Calculated properties

zinc-blende-type AlN alloyed with B and La at cation fractions of 8.33% and 8.33%, respectively, fully relaxed, single Al40B4La4N48 SQS by LDA (remark: not checked against measurements) => energy relative to the wurtzite phase 48.4 meV per formula unit